{"formula": "orthorhombic BeSiN2", "sg": "Pna21", "case": "ion: Li, by: interstitial, directions: 1", "xc": "a search for hops corrected in HSE06 (with a learned potential, which alone relaxed some or all structures)", "HSE06 diffusion barrier for interstitial lithium along the most favourable path [eV]": 1.265}
{"formula": "ZrSi2O6", "sg": "No. 15", "case": "ion: Li, by: interstitial, directions: 1", "xc": "HSE06 (on a learned potential's structures, which DFT didn't relax again where its forces were small, with any size correction from that potential's own relaxations, and in HSE06's lattice)", "HSE06 diffusion barrier for interstitial lithium along the most favourable path [eV]": 0.782}
{"formula": "calcite-type indium borate", "case": "ion: Li, by: interstitial, directions: 1", "xc": "HSE06 (on a learned potential's structures, which DFT didn't relax again where its forces were small, with any size correction from that potential's own relaxations, and in HSE06's lattice)", "HSE06 diffusion barrier for interstitial lithium along the most favourable path [eV]": 0.98}
{"formula": "LuAM", "sg": "No. 14", "case": "ion: Li, by: interstitial, directions: 1", "xc": "HSE06 (on a learned potential's structures, which DFT didn't relax again where its forces were small, with any size correction from that potential's own relaxations, and in HSE06's lattice)", "HSE06 diffusion barrier for interstitial lithium along the most favourable path [eV]": 0.832}
{"formula": "GaGeO3", "sg": "No. 162", "case": "ion: Li, by: interstitial, directions: 1", "xc": "a search for hops corrected in HSE06 (with a learned potential, which alone relaxed some or all structures)", "HSE06 diffusion barrier for interstitial lithium along the most favourable path [eV]": 0.32}
{"formula": "Mg3MnO4", "sg": "No. 139", "case": "ion: Li, by: interstitial, directions: 1", "xc": "a search for hops corrected in HSE06 (with a learned potential, which alone relaxed some or all structures)", "HSE06 diffusion barrier for interstitial lithium along the most favourable path [eV]": 1.174}
{"formula": "zircon-type scandium vanadate", "sg": "No. 141", "case": "ion: Li, by: interstitial, directions: 1", "xc": "HSE06 (on a learned potential's structures, which DFT didn't relax again where its forces were small, with any size correction from that potential's own relaxations, and in HSE06's lattice)", "HSE06 diffusion barrier for interstitial lithium along the most favourable path [eV]": 0.013}